DFT results

| compound | system | method | remark | surface stress along the cell's 7.33 Å edge (positive if tensile) [N/m] | surface stress perpendicular to the cell's 7.33 Å edge (positive if tensile) [N/m] | magnitude of the shear surface stress along the cell's 7.33 Å edge [N/m] |
|---|---|---|---|---|---|---|
| isolated slab with 5 metal-atom layers built from bulk P21/c ZrO2 in the (111) orientation | double-sided HCl adsorption, 3 per side per 49 Å² cell | r²SCAN+rVV10 | not checked against measurements | 0.07 | 1.12 | 0.76 |